Y₂Ni₂Te [P6̄m2] by PET-OMat-S (machine-learned potential) → K0 76 GPa
digallium pentatelluride [Cmc2₁] by PET-MAD-S 1.6+D3(BJ) (machine-learned potential) → K0 20 GPa
TiSi2C3 [P3m1] by GGA-PBEsol → K0 201 GPa
YScAl₄ [F4̄3m] by HSE → K0 88 GPa
Mg₂NbZn₃ [P4/mmm] by HSE → K0 74 GPa
In₃GaAlAs₅ [R3m] by GGA-PBEsol → K0 60 GPa
LiPbAs [P4/nmm] by PET-OMAD-S+D3(BJ) (machine-learned potential) → K0 49 GPa
lithium tetraselenophosphate [P4̄3m] by SevenNet-0 (machine-learned potential) → K0 7 GPa
WCr2O8 [P-3m1] by rVV10 → K0 44 GPa
Zn₂BiSbO₆ [R3̄] by GGA-PBEsol → K0 139 GPa
HfPtGe [P6₃mc] by PET-MAD-S 1.6 (machine-learned potential) → K0 153 GPa
Cs₃RbNa₂As₂ [P3m1] by PET-OMAD-S (machine-learned potential) → K0 13 GPa
Sn₂BiNbO₆ [R3] by rVV10 → K0 41 GPa
NbTi₃N₄ [Pmmm] by GFN1-xTB (tight binding) → K0 243 GPa
TiNbTa₄C₆ [C2/m] by HSE → K0 336 GPa
nisbite (nickel diantimonide) by GGA-PBEsol → K0 101 GPa
LaAu₂Zn₂ [I4/mmm] by MACE-MPA-0 (machine-learned potential) → K0 77 GPa
VCr₃ [Fm3̄m] by r²SCAN → K0 264 GPa
ZrRhSi [Pnma] by GGA-PBEsol → K0 195 GPa
MnGa₂S₂Se₂ [P1] by SevenNet-l3i5 (machine-learned potential) → K0 38 GPa
AgSnSb [F4̄3m] by PBEsol+D3 → K0 73 GPa
In2Ga3As5 [Imm2] by PET-OMat-S (machine-learned potential) → K0 54 GPa
Cs2CoS2F [P-3m1] by GGA-PBEsol → K0 57 GPa
Al₃P₂Bi [P4̄m2] by PET-MAD-S 1.6 (machine-learned potential) → K0 67 GPa
NiPd₂Cu₃P₆ [R3̄] by GGA-PBEsol → K0 140 GPa
Sc₂NiGa [P4/mmm] by MACE-MPA-0 (machine-learned potential) → K0 84 GPa
PtAl₄Si [R3̄m] by PET-OMat-S (machine-learned potential) → K0 95 GPa
Zn₄Hg₂Se₂TeS₃ [C2] by Stillinger-Weber (force field) → K0 72 GPa
LuGe₂NbO₈ [I4̄] by GGA-PBEsol → K0 211 GPa
LaPtSb [P6₃/mmc] by SevenNet-0 (machine-learned potential) → K0 84 GPa
Ti2PtPdIn2 [P-6m2] by GGA-PBEsol → K0 150 GPa
Ga₂CrN₃ [C2/m] by r²SCAN → K0 253 GPa